Simulation summary

Q: What does r2SCAN+rVV10 give for a short-circuited thin-film capacitor of (001)-oriented P4mm PbTiO3 contacted by the SrO planes of two SrRuO3(001) electrodes (17-cation-layer film, TiO2 termination, biaxial epitaxial strain of -3%, SrRuO3 (cubic perovskite) strained to the film lattice, abrupt monodomain model) (remark: not checked against measurements)?
A: The εzz at the film center (relative to bulk at the same in-plane lattice) is -4.2 % and the average out-of-plane polar cation–anion displacement in the bulk is 0.60 Å.